With DFT-r2SCAN, we obtain for orthorhombic BaZn2Ge2O7 (Cmcm) a ΔHf of -2.1 eV atom⁻¹.